Calculated properties

Compound; Space group; System; Theory; Remark; Result
pristine InP(110); -; C atom (bonded to 3 H and C) of intact adsorbed acetic acid, surface coverage 0.68 nm⁻²; HSE06 ΔSCF on r²SCAN+rVV10 geometries; not checked against measurements; C 1s BE shift (reference: C attached to C and 3 H in AcOH vapor) -0.80 eV
reaction [Pb(H2O)6]²⁺ + NH3 ⇌ [Pb(NH3)(H2O)5]²⁺ + H2O in aqueous solution; -; -; LC-ωPBE-D3(BJ)/SMD//B3LYP-D4 with no outer waters; "the same calculation in ωB97M-V/SMD missed its lab check; the method's mean absolute error on like measurements is 8.8 log units"; base-10 logarithm of the binding constant K at 25 °C 4.3
the aqueous cleavage of the Si-O bond of SiF3-OB(OH)2 (a cluster model of borosilicate glass) by acid hydrolysis with H3O⁺; -; 3 further explicit waters, etchant at 1 mol/L, an alternative to the lowest path found, associative path; ωB97M-V/C-PCM//B3LYP-D4; "this method missed its lab check; rough, as a constrained structure stands in for a saddle; probably too high, as the hydronium must stay beside the bond"; largest free energy barrier at 25 °C measured from the reactants or any preceding minimum 89.4 kJ mol⁻¹
gaseous Ga(O2CH)2; -; name: bis(formato)gallium; binary-encounter-Bethe (BEB) theory on Hartree-Fock orbitals with an ωB97M-V threshold; not checked against measurements; "electron-impact total ionization cross section (TICS) at 70 eV 10.7 Å²; electron-impact total ionization cross section (TICS) at 100 eV 11.1 Å²; electron-impact total ionization cross section (TICS) at 200 eV 9.73 Å²; electron-impact total ionization cross section (TICS) at 500 eV 6.29 Å²; electron-impact total ionization cross section (TICS) at 1000 eV 4.00 Å²"
reaction Ru(dmpd)2* → Ru(CH3C(CH)CHC(CH2)CH3)(dmpd)* + H* on Ru(0001) precovered with 10.1 H per nm²; -; 1.59 nm² cell, dmpd: 2,4-dimethylpentadienyl; r²SCAN+rVV10//rev-vdW-DF2; "the same calculation in rev-vdW-DF2 missed its lab check on clean surfaces' barriers; the barrier may be too high, as the path starts above the reactants' lowest state; the search may have missed a lower arrangement of the layer; only an estimate, as no saddle converged"; intrinsic activation energy of the surface step, from the adsorbed reactant 0.41 eV
amorphous InGaZnO4 (cooled at 3 K/ps); -; O atom (bonded to 1 In, 1 Ga and 2 Zn at 1.93 to 2.26 Å), defect-free, quenched sample 2; LAK on r²SCAN geometries; "such values missed their lab check; a learned potential made the glass"; ¹⁷O quadrupole coupling constant (C_Q) 1.55 MHz
RP-phase Sr3Ti2O7 with 2 Sn_Ti per 2 f.u.; -; lowest arrangement found, stress-free, space group P21/m, the ideal Ruddlesden-Popper cell's axes a ≤ b; DFT (LDA); not checked against measurements; "a-axis lattice constant 3.945 angstrom; cell length b 3.945 angstrom; lattice parameter c 20.113 angstrom; volume per formula unit 156.46 Å^3; average bond angle at anions shared by neighboring octahedra 168.3 deg; largest absolute difference between a cell angle and 90° 0.6 deg"
Si2CN4; Aea2; interstitial B; G0W0 from r²SCAN + r²SCAN relaxation energies; "a lower state may be missing; an unsure finite-size correction; the host's gap may be too narrow; not converged with the cell's size; not checked against measurements"; (+1/+3) CTL above the VBM 1.32 eV
Cl_O in amorphous Ga-Zn oxide (Ga:Zn = 1:2); -; charge +1, as a chloride ion, with Cl bonded to Zn at 2.27 Å, Zn at 2.41 Å, Zn at 2.54 Å; DFT-r2SCAN; a learned potential made the glass; "highest harmonic vibrational frequency of the defect atoms (host fixed) 266 1/cm; Bader partial charge on that chlorine -0.64 e"
amorphous In-Zn mixed oxide with a molar In-to-Zn ratio of 1:3; -; "O atom (neighbours Zn at 1.98 Å (which has 4 O), Zn at 2.06 Å (5 O), Zn at 2.08 Å (4 O), In at 2.36 Å (4 O); 2.64 Å from the defect) at an O vacancy (charge +1; the missing O was bonded to 1 In and 3 Zn; nearest metals In at 1.9 Å, Zn at 2.0 Å, Zn at 2.1 Å, Zn at 2.3 Å and Zn at 3.4 Å)"; HSE06 on r²SCAN geometries; "not checked against measurements; a learned potential made the glass; it may ionize in a larger cell; this form is never the stable one in HSE06"; "isotropic ¹⁷O hyperfine constant a_iso -63.0 MHz; smallest-magnitude ¹⁷O A-tensor principal component -49.7 MHz; intermediate-magnitude principal component of the oxygen-17 hyperfine interaction -49.9 MHz; ¹⁷O hyperfine coupling A_zz (largest-magnitude principal value) -89.4 MHz"
low quartz (SiO2); -; N substitutional on O (N(O)); DFT-r2SCAN; the spin is unsure; "unpaired electron count at charge +1 2; unpaired electron count at charge 0 1; unpaired electron count at charge -1 0.0; N local moment for q = +1 (PAW sphere) 1.16 Bohr magnetons; N local moment for q = 0 (PAW sphere) 0.57 Bohr magnetons"
zinc-blende GaP; -; N substitutional on P (N(P)), charge 0, atom: P with 4 Ga at 2.36 Å, 5.4 Å from the defect; PBEsol ΔSCF on r²SCAN geometries; such values missed their lab check, which had only other elements; binding-energy shift of the P 2p photoemission peak from its position in the defect-free material -0.04 eV
gaseous CoI(CO)3⁻; -; anion of: tricarbonyliodocobalt; ωB97M-V//ωB97X-D3(BJ); -; spin multiplicity of the ground state 2
Pca2₁ Hf0.5Zr0.5O2 with 3.12% Sr on cation sites, compensated by vacancies on 1.56% of O sites; -; (001) film, -1% biaxial strain, one Zr16Hf15SrO63 SQS; DFT-PBEsol; not checked against measurements; "mean static relative permittivity at constant strain 23.5; out-of-plane static relative permittivity of the film, strain-clamped 25.1; tr(ε_∞)/3 5.27; long-axis (a) static dielectric constant, strain-clamped 20.7; ε_22(0), electronic plus ionic, at fixed strain 24.8; static dielectric constant parallel to the polarization axis c at constant strain 25.1"
amorphous WO3 surface bearing 4.1 OH groups per square nanometer, a model of the native oxide on W metal; -; "bis(ethylcyclopentadienyl)ruthenium adsorbed on a full inhibitor layer of butylphosphonic acid (bound by BuPO3H2 + OH* → PC4H10O3* + H2O; 1.4 per nm²), 1.46 nm² surface unit cell, gas-phase pressure of 10 Pa"; transition-state theory on HSE06-D3(BJ)//r²SCAN+rVV10; "not checked against measurements; its electronic state is in doubt; one patch of a glass that a learned potential made; with estimated vibrations"; base-10 logarithm of the equilibrium fractional coverage of the intact adsorbate at 250 °C, without reactions -4.1
amorphous Ga-Zn mixed oxide with a molar Ga-to-Zn ratio of 1:5; -; "O atom (bonded to 4 Zn; 3.08 Å from the defect) at an O vacancy holding one H (charge +1; as H on metal; the missing O was bonded to 4 Zn; nearest metals Zn at 1.7 Å, Zn at 2.1 Å, Zn at 2.8 Å, Zn at 3.2 Å and Zn at 3.6 Å)"; DFT-r2SCAN; "such values missed their lab check; a learned potential made the glass; includes a lasting rearrangement of the glass"; "¹⁷O quadrupole coupling constant (C_Q) -1.52 MHz; quadrupolar asymmetry 0.64"
ZrC; #225; (100) cleavage, separated between two adjacent mixed Zr–C layers, originally 2.36 Å apart; PBEsol on rescaled r²SCAN geometries; not checked against measurements; "ideal work of separation to form two surfaces relaxed with (1×1) periodicity 3.65 J m⁻²; unrelaxed cleavage energy (total for both faces) 3.82 J m⁻²; ideal cleavage strength (rigid separation, estimated at the opening where the r2SCAN stress peaks) 29.0 GPa"
t-phase (P42/nmc) ZrO2 with an uncompensated O-vacancy concentration of 3.12% of O sites; -; lattice-matched to the (001) plane of the polar phase at +2% biaxial strain, in its own lowest-energy orientation, Zr32O62 supercell; r²SCAN+rVV10; "the cell is held, and may deform if free; the atoms moved further after the cell was relaxed, which leaves some stress"; "mean Born effective charge on Zr atoms 5.28 e; mean Born effective charge on O atoms -2.72 e"
C; #227; substitutional vanadium impurity, defect charge +1, V in a relaxed off-site position, scattering by free carriers excluded, 1e20 defects per cm³; PBEsol (partly with r²SCAN force constants) + T-matrix and Boltzmann transport; "the same calculation in r2SCAN missed its lab check on dopants that give free carriers; from a small supercell, whose images affect the defect strongly"; "average phonon-defect relaxation rate 1/τ at 4 THz, mass mismatch only 0.58 ns⁻¹; average phonon-defect relaxation rate 1/τ at 6 THz, mass mismatch only 4.2 ns⁻¹; average phonon-defect relaxation rate 1/τ at 8 THz, mass mismatch only 25 ns⁻¹; average phonon-defect relaxation rate 1/τ at 12 THz, mass mismatch only 330 ns⁻¹; average phonon-defect relaxation rate 1/τ at 16 THz, mass mismatch only 89 ns⁻¹; average phonon-defect relaxation rate 1/τ at 24 THz, mass mismatch only 75 ns⁻¹"
SrPdIn; #62; relaxed using the r2SCAN functional, b the shortest axis and c the longest; r²SCAN with spin–orbit coupling; -; "ρλ along the a axis at constant λ 24.8 ×10⁻¹⁶ Ω m²; ρ₀λ product along b (constant mean free path approximation) 12.0 ×10⁻¹⁶ Ω m²; ρλ along the c axis at constant λ 33.6 ×10⁻¹⁶ Ω m²; resistivity × mean free path (constant MFP, based on direction-averaged conductivity) 19.6 ×10⁻¹⁶ Ω m²"
the gas-phase reaction TaH5 → TaH4 + H; -; -; ωB97M-V//PBE0-D3(BJ); not checked against measurements; "DH_298 (bond dissociation enthalpy) 258.7 kJ mol⁻¹; ΔG_r at 298 K and 1 bar 227 kJ mol⁻¹; ΔG_r at 500 K and 1 bar 205 kJ mol⁻¹; ΔG_r at 700 K and 1 bar 182 kJ mol⁻¹"
perovskite SrTiO3 with 7 Hf for Ti in 8 formula units; -; one quasi-random cell, stress-free, space group P-1, pseudocubic axes a ≤ b ≤ c; DFT-PBEsol; the same calculation in PBEsol on the r2SCAN+rVV10 structure missed its lab check; "ε_∞ along a 4.62; optical dielectric constant along the b axis 4.64; ε_∞ along c 4.65"
α-Al2O3; -; C substitutional on Al complexed with an Al vacancy (C(Al)–V(Al)), charge +3, spin 5/2, about C1 symmetry, nucleus: C with 3 O at 1.28 to 1.29 Å, part of the defect, 6.48 Å from the atom with the most spin; PBEsol on HSE06 geometries; -; "isotropic ¹³C hyperfine coupling constant -0.06 MHz; axial component b of the carbon-13 hyperfine tensor (A∥ = a + 2b) 0.16 MHz; site spin magnetisation (Voronoi-cell integration) 0.000 electrons"
B-doped wurtzite GaN with B on 16.7% of cation sites; -; (0001) film, +3% biaxial strain, one Ga40B8N48 SQS, single-domain; DFT-r2SCAN; the same calculation in r2SCAN+rVV10 missed its lab check; effective piezoelectric coefficient d33,f of a clamped film along the film normal 2.68 pm/V
gaseous FeCl⁺; -; quintet, cation of: iron monochloride; ωB97X-D3(BJ); -; "zero-point vibrational energy 0.032 eV; ω_e 510 1/cm"
hydroxylated m-HfO2(-111) termination (per nm²: 2.3 terminal OH, 2.3 μ-OH, 2.3 H2O); -; "C atom (in CHO2; bonded to H and 2 O) of reacted HCOOH (split into CHO2 (on Hf) and H (on O)), surface coverage 0.76 nm⁻²"; r²SCAN ΔSCF on r²SCAN+rVV10 geometries; "not checked against measurements; other products may be lower"; initial-state part of the C 1s shift (relative to C bonded to H and 2 O in gaseous HCOOH) -0.20 eV
3C-SiC; F-43m; Hf on C's site, charge +2, Hf relaxed off the site, like an interstitial beside a vacancy, no free-carrier scattering, 1e20 defects/cm³, 300 K, relaxation-time approximation; PBEsol (partly with r²SCAN force constants) + T-matrix and Boltzmann transport; "the same calculation in r2SCAN missed its lab check on dopants that give free carriers; the defect's scattering is probably a little low; may not be converged in the phonon mesh; from a small supercell, whose images affect the defect strongly"; "frequency at which the cumulative κ_L reaches 50% of its total 1.8 THz; mean free path below which phonons carry 50% of the heat 1400 nm"
gas-phase dissociative ionization e⁻ + MoO2Cl(NEt2) → MoO2Cl + NEt2⁺ (rearranged) + 2 e⁻; -; -; B2GP-PLYP-D3(BJ)//ωB97X-D3(BJ); not checked against measurements; thermochemical threshold at 0 K 9.01 eV
aqueous species Rh(OH)(H2O)5²⁺; -; oct., spin mult. 1; B3LYP-D4/C-PCM with 12 explicit outer waters; -; "mean Rh–OH bond distance 2.007 angstrom; average Rh–O distance to the coordinated water molecules 2.064 angstrom; mean number of solute–H···OH₂ hydrogen bonds to the outer waters 10.7; ⟨n_HB⟩ accepted from outer-shell waters 4"
pristine molybdenum (110) substrate; -; "N atom (in CH3N; bonded to C, and to 3 Mo of the surface) of the adsorbed product of the step NMe2* → NMe* + CH3* (earlier: NMe2 is adsorbed alone), surface coverage 0.89 nm⁻²"; r²SCAN ΔSCF on r²SCAN+rVV10 geometries; "not checked against measurements; the product may have lower forms"; "core-level N 1s binding-energy shift (relative to N bonded to H and 2 C in gaseous HNMe2, after adding the adsorbate-free surface's work function) -2.93 eV; initial-state part of the N 1s shift (relative to N bonded to H and 2 C in gaseous HNMe2, after adding the adsorbate-free surface's work function) 1.51 eV; final-state (screening) part of the N 1s shift (relative to N bonded to H and 2 C in gaseous HNMe2, after adding the adsorbate-free surface's work function) -4.44 eV"
TiO2 in the rutile structure with Sc on 2 of the Ti sites and 1 O site left vacant in 8 formula units; -; Imm2 configuration, lowest in energy of those found, (110) film with biaxial strain η = +2%, axes in the ideal rutile setting, b ≥ a; r²SCAN+rVV10; "not checked against measurements; functionals disagree on whether it's polar; for one orientation of the dopants; undoped rutile TiO2 comes out much too soft; includes local shifts around the defects"; "avg. Ti polar shift ∥ a 0.042 angstrom; mean polar off-centring of titanium along the b axis 0.042 angstrom; c component of the average Ti polar displacement 0.000 angstrom; polarization estimated from nominal ionic charges 5.4 μC cm⁻²"
TiSi2; #70; free-standing (111) slab, 0.87 nm thick,, thickness of 14 atomic layers, both outermost layers Si, each 0.28 Å from the subsurface Si layer as cut, lattice parameters ordered a < b < c; DFT-r2SCAN; partly reconstructed from the ideal cut; "relaxed d_1,2 (top layer = 1) 0.335 angstrom; relaxed d_2,3 (top layer = 1) 1.032 angstrom; relaxed d_3,4 (top layer = 1) 0.139 angstrom"